| Formula | Space group | Case | Theory | Remark | Result | measured |
|---|---|---|---|---|---|---|
| ordered Ga0.75Al0.25N | Pm | - | r2SCAN+D3(BJ) | - | directional harmonic mean hole mass ⟨1/mh*⟩⁻¹ 0.641 m_e | - |
| Ge1 Si2 | Imm2 | - | r2SCAN meta-GGA | - | lowest zone-center optical phonon frequency (negative if imaginary) 113.6 cm^-1 | - |
| ordered Hf0.5Ti0.5S2 | P2_1/m | - | MACE-MPA-0 (machine-learned potential) | - | bulk modulus B0 74 GPa | - |
| B32 NaTl | - | under biaxial strain of +3% in the (110) plane | PET-MAD-S 1.6 (machine-learned potential) | - | ΔE vs. the undeformed cell 5.495 meV atom⁻¹; average in-plane stress (tensile positive) 1.032 GPa | - |
| As1 Hf1 I1 | P3m1 | - | PET-OMAD-S+D3(BJ) (machine-learned potential) | - | modulus of rigidity (Hill average) 26.35 GPa; VRH-averaged elastic modulus E 63.80 GPa; second-order elastic constant C11 92.95 GPa; second-order elastic constant C12 22.53 GPa; second-order elastic constant C13 13.54 GPa; second-order elastic constant C33 57.14 GPa | - |
| Mn1 Na1 O4 Ta1 | P4_122 | - | PBE+U | - | lattice parameter a 6.481 Å; unit cell dimension c 8.714 Å | - |
| Cu1 Pt1 | P3m1 | - | DFT-LDA | - | volume per atom 13.2 Å^3/atom | - |
| As1 Ga2 In3 N4 | Imm2 | - | PET-OMat-S (machine-learned potential) | without LO-TO splitting | highest-frequency Γ mode without LO–TO splitting 539 cm^-1 | - |
| WCo2 | I4/mmm | - | PW91 | doubtful | net spin moment 0.20 Bohr magnetons per atom | - |
| ordered W0.5Mo0.5Se2 | - | 2D slab, +1% in-plane biaxial strain | GGA-PBE | - | lowest zone-center optical phonon frequency (negative if imaginary) 97.99 cm^-1 | - |
| polar orthorhombic HfO2 | Pca2_1 | - | revTPSS | - | computed Eg 4.44 eV | HfO2 (phase not stated): band gap = 5.5 eV (approximate) |
| S3 W1 | P-42_1m | - | rVV10 | doubtful: it includes the strain energy of another functional's geometry | total-energy difference E − E_P4/nmm -155.7 meV atom⁻¹ | - |
| Hf2 Nb1 Se8 Zr1 | P-4m2 | - | GGA-PBEsol | - | mass density 7.231 g/cm³; average nearest-neighbour interatomic distance 2.642 Å; lattice parameter a 4.534 Å; unit cell dimension c 13.10 Å | - |
| SnCuO2 | P4mm | - | vdW-DF | - | electronic DOS in a window of about ±0.2 eV centered on the Fermi energy 0.454 states/eV per atom; mean Fermi velocity ⟨vF⟩ 3.106 10⁵ m/s | - |
| Hg2 I6 Pb1 | R3m | - | DFT-LDA | - | enthalpy of formation -0.89 eV/atom | - |
| Ru4Ir | I4/mmm | - | GGA-PBE | - | ρλ along the c-axis 5.414 10⁻¹⁶ Ω m² | - |
| scheelite-type PbWO4 | I41/a | - | PBE0@PBE | - | computed direct band gap 5.351 eV | band gap = 3.9 eV (scheelite) |
| ordered Si0.5Ge2.5P4 | Cc | - | PET-OMat-S+D3(BJ) (machine-learned potential) | - | volume per atom 20.7 Å^3/atom | - |
| Pb3 Se2 Sn1 Te2 | C2/m | - | GGA-PBE | - | volume per atom 32.4 Å^3/atom | - |
| Co5 Pd1 | P-6m2 | under biaxial strain of -2.4% in the (11-20) plane | DFT-LDA | - | electronic DOS in a window of about ±0.2 eV centered on the Fermi energy 0.924 states/eV per atom; spin polarization near EF -60.62 %; highest spin magnetic moment among all atomic sites 1.672 μB | - |
| H6 Li1 Na1 Si1 | F-43m | - | PBEsol+D3(BJ) | - | electron effective mass m* 0.48 m_e | - |
| As1 Ga1 P2 Te6 | R3 | - | rVV10 | - | mass density 5.175 g/cm³; average nearest-neighbour interatomic distance 2.598 Å; lattice parameter a 7.226 Å; unit cell dimension c 20.70 Å | - |
| AgInI2 | I4/mcm | +2% biaxial strain in the (110) plane, other dimensions held | LDA (VWN) | - | computed direct band gap 0.900 eV | - |
| Se4 Ta1 V1 | Cmmm | -0.75% [001] uniaxial strain | CHGNet 0.3.0 (machine-learned potential) | - | ΔE vs. the undeformed cell 0.173 meV atom⁻¹; uniaxial normal stress (compression negative) -0.289 GPa | - |